compound; space group; method; remark; result; experiment
cubic perovskite RbPdF3; -; r²SCAN; -; "largest atomic moment 1.22 μB; magnetisation 0.00 T"; -
CoRh; Pm-3m; r²SCAN; -; "largest atomic moment 2.32 μB; magnetisation 1.49 T; size of the spin polarisation at Fermi level 74 %; lead of parallel spins over the best other order 127 meV per magnetic atom"; -
K2Ni3F12; R-3m; r2SCAN+U; the magnetic order is undecided; "largest atomic moment 1.69 μB; magnetisation 0.10 T; lead of parallel spins over the best other order 0.0 meV per magnetic atom"; -
RbCrICl2; P4_2/mcm; r2SCAN+U; -; "largest atomic moment 3.57 μB; magnetisation 0.00 T; lead of parallel spins over the best other order -11 meV per magnetic atom"; -
CuMnF4; Pmc2_1; r2SCAN+rVV10; -; "largest atomic moment 4.11 μB; magnetisation 0.00 T; lead of parallel spins over the best other order -25 meV per magnetic atom"; -
CsMn2O4; I-4; r2SCAN+U; -; "largest atomic moment 3.78 μB; magnetisation 0.57 T; lead of parallel spins over the best other order 3 meV per magnetic atom"; -
Fe2Ni2SiP; P2_1/m; r²SCAN; -; "largest atomic moment 1.92 μB; magnetisation 0.00 T; size of the spin polarisation at Fermi level 3 %; lead of parallel spins over the best other order -26 meV per magnetic atom"; -
Sc2Ti2PtB5; Cmcm; r²SCAN; the magnetic order is undecided; "largest atomic moment 0.43 μB; magnetisation 0.10 T; size of the spin polarisation at Fermi level 1 %; lead of parallel spins over the best other order 0.0 meV per magnetic atom"; -
Ni3B2; Fm-3m; r²SCAN; -; "largest atomic moment 0.90 μB; magnetisation 0.00 T; size of the spin polarisation at Fermi level 0.0 %; lead of parallel spins over the best other order -13 meV per magnetic atom"; -
La2Co2GeSi; P4mm; r²SCAN; -; "largest atomic moment 1.10 μB; magnetisation 0.00 T; size of the spin polarisation at Fermi level 0.0 %; lead of parallel spins over the best other order -20 meV per magnetic atom"; -
SrU2Se4; I-42d; GGA-PBE; -; "largest atomic moment 2.56 μB; magnetisation 0.40 T; size of the spin polarisation at Fermi level 100 %; lead of parallel spins over the best other order 65 meV per magnetic atom"; -
Mn2O(AsO4); C2/c; r2SCAN+U; the magnetic order is undecided; "largest atomic moment 4.21 μB; magnetisation 0.12 T; lead of parallel spins over the best other order -17 meV per magnetic atom"; -
TiNbC; P3m1; r2SCAN+rVV10; -; "largest atomic moment 0.18 μB; magnetisation 0.19 T; size of the spin polarisation at Fermi level 41 %; lead of parallel spins over the best other order 8 meV per magnetic atom"; -
Ti6SiSb; Pm-3; r²SCAN; -; "largest atomic moment 0.64 μB; magnetisation 0.51 T; size of the spin polarisation at Fermi level 17 %; lead of parallel spins over the best other order 3 meV per magnetic atom"; -
Fe2VO4; C2/m; r2SCAN+U; -; "largest atomic moment 3.71 μB; magnetisation 0.15 T"; Fe2VO4 (spinel, Fd-3m): saturation moment per atom 0.103 μB (4.2 K, at 11 kG, vibrating coil magnetometer)
Sr3LaMn2O8; Amm2; r2SCAN+U; the magnetic order is undecided; "largest atomic moment 3.09 μB; magnetisation 0.44 T; size of the spin polarisation at Fermi level 100 %; lead of parallel spins over the best other order 1 meV per magnetic atom"; -
Ti7Fe9Al2; R-3m; r²SCAN; -; "largest atomic moment 2.30 μB; magnetisation 0.50 T; size of the spin polarisation at Fermi level 20 %"; -
Gd2Ni2In; Cmmm; r²SCAN; -; "largest atomic moment 7.08 μB; magnetisation 0.00 T; size of the spin polarisation at Fermi level 0.0 %"; -
AgFeBr4; P-42c; r2SCAN+U+rVV10; -; "largest atomic moment 3.88 μB; magnetisation 0.00 T; lead of parallel spins over the best other order -8 meV per magnetic atom"; -
Eu2PH; R-3m; r²SCAN; -; "largest atomic moment 6.74 μB; magnetisation 1.77 T; size of the spin polarisation at Fermi level 100 %; lead of parallel spins over the best other order 27 meV per magnetic atom"; -
Cs4CrReP4; C2/m; r2SCAN+rVV10; the magnetic order is undecided; "largest atomic moment 2.36 μB; magnetisation 0.08 T; size of the spin polarisation at Fermi level 72 %; lead of parallel spins over the best other order -0.3 meV per magnetic atom"; -
Li4CoCu7Si4; P-43m; r²SCAN; -; "largest atomic moment 1.42 μB; magnetisation 0.00 T; size of the spin polarisation at Fermi level 0.0 %; lead of parallel spins over the best other order -27 meV per magnetic atom"; -
Ca4CoO5; R-3m; r2SCAN+U; -; "largest atomic moment 2.64 μB; magnetisation 0.00 T; lead of parallel spins over the best other order -22 meV per magnetic atom"; -
KCu2F6; Ima2; r²SCAN; -; "largest atomic moment 0.98 μB; magnetisation 0.00 T; size of the spin polarisation at Fermi level 4 %; lead of parallel spins over the best other order -53 meV per magnetic atom"; -
Fe4O5; Cmcm; PBE+U; -; "largest atomic moment 3.82 μB; magnetisation 0.25 T; lead of parallel spins over the best other order -115 meV per magnetic atom"; -
ScTi3Cl8; P2; r2SCAN+U+rVV10; -; "largest atomic moment 1.70 μB; magnetisation 0.00 T; lead of parallel spins over the best other order -44 meV per magnetic atom"; -
GdTe2O5Cl; P4/mmm; r2SCAN+rVV10; -; "largest atomic moment 6.91 μB; magnetisation 0.00 T; lead of parallel spins over the best other order -1 meV per magnetic atom"; -
Co4O(PO4)2Cl; C2; r2SCAN+U; -; "largest atomic moment 2.80 μB; magnetisation 0.12 T; lead of parallel spins over the best other order -51 meV per magnetic atom"; -
Ru2Br3Cl12; P-1; r2SCAN+rVV10; the magnetic order is undecided; "largest atomic moment 1.39 μB; magnetisation 0.12 T; size of the spin polarisation at Fermi level 100 %; lead of parallel spins over the best other order 2 meV per magnetic atom"; -
MnCo2B; I-4; r²SCAN; -; "largest atomic moment 2.98 μB; magnetisation 1.81 T; size of the spin polarisation at Fermi level 38 %; lead of parallel spins over the best other order 22.3 meV per magnetic atom"; -
LuFe4Si2; P4_2/mnm; r²SCAN; -; "largest atomic moment 2.53 μB; magnetisation 1.11 T; size of the spin polarisation at Fermi level 21 %; lead of parallel spins over the best other order 18 meV per magnetic atom"; -
BaYFeO4; Pnma; r2SCAN+U; the magnetic order is undecided; "largest atomic moment 3.89 μB; magnetisation 0.00 T; lead of parallel spins over the best other order -159 meV per magnetic atom"; -